Computed values

Within r²SCAN, a Si dopant on an In site in MgLaZnIn₂ (I4̄m2) (site fraction 1/10) is found to have a substitution energy of -0.02 eV.
An Au dopant on an Ir site (next to 6 Ir, 2 Ru and 5 Si) in RuIr₃Si₂ (Pmc2₁) (site fraction 1/12) was studied in HSE, where its substitution energy equals 1.60 eV.
The (1 0 0) surface plane of BaAg₂Sn₂ (I4/mmm) (9.6 Å thick film) was studied in MS-B86bl, where its density of states within about 0.2 eV of the Fermi level equals 0.440 states/eV per atom.
Within optB86b-vdW, MgCdSeTe (Cc) is found to have a hole mass (harmonic mean over directions) of 0.316 m_e.
Neutral antisite Ge on the Sn sublattice (4-fold site) in Sn₃Ge₂SiN₈ (Cm) (28-atom supercell, referenced to the pure elements) was studied in vdW-DF2 (remark: doubtful: it includes the strain energy of another functional's geometry), where its defect formation energy equals -1.17 eV.
A Pb dopant on a Sn site in Ti₅Sn₃ (P6₃/mcm) (site fraction 1/12) was studied in GGA-PBEsol, where its substitution energy equals 0.91 eV.
A neutral native Sc interstitial in ScPtGe (Pnma) (24-atom supercell, referenced to the pure elements) was studied in r2SCAN+SOC (remark: doubtful: it includes the strain energy of another functional's geometry), where its defect formation energy equals 2.25 eV.
As measured, Bi2Se3 (phase not stated) has a band gap of 0.3 eV (bulk, approximate). Bi2Se3 (P-1) was studied in B3PW91, where its calculated widest gap near the Fermi level equals 1.980 eV and its calculated gap between filled and empty levels equals 1.980 eV.
Within r2SCAN+rVV10+SOC, the (0 1 0) surface plane of Au₂ZnAl₂ (Pmmn) (10.8 Å thick film) is found to have a work function of 4.71 eV.
Within BEEF-vdW, a neutral Zr vacancy in Zr2TiS6 (P-3m1) (36-atom cell) (remark: doubtful: the moment doesn't fit the electron count, so bands are partly filled on this k-mesh) is found to have a net spin moment of the cell of 0.669 μB and a largest spin moment on one atom of 0.098 μB.
Within HSE, TaNb₁₀ (C2/m) is found to have a calculated band gap of 0.00 eV.
Within r²SCAN, neutral O at an interstitial site in Au₅Cu (P6̄2m) (36-atom supercell, Cu-rich conditions) is found to have a defect formation energy of 0.71 eV.
Within PET-OMat-S (machine-learned potential), Rh₃NiGa₂ (P4/mmm) (remark: without LO-TO splitting) is found to have a top optical phonon of 221 cm⁻¹.
The (0 0 1) surface plane of Pd₂Au₂AgCu₂ (C2/m) (5.9 Å thick film) was studied in GGA-PBEsol, where its surface energy equals 1.61 J/m².
Within GGA-PBEsol, the (0 1 0) surface plane of Mg₂ZnO₃ (Cmmm) (6.4 Å thick film) is found to have an ionization potential of 4.47 eV.
A neutral Al vacancy in SrGd2Al2O7 (I4/mmm) (48-atom cell) was studied in GGA-PBEsol, where its mean outward shift of the defect site's first shell of neighbours equals 0.096 Å and its largest shift of a host atom equals 0.311 Å.